Calculated properties

PBEsol+U+V (U and V by linear response) predicts that trigonal Cs4Li3Fe2Cr3O16 in No. 143 (element: Fe) has a band gap by PBEsol+U+V of 1.38 eV.
r2SCAN+rVV10 predicts that monoclinic MgGe2B12 in No. 12 has a computed band gap of 2.2 eV.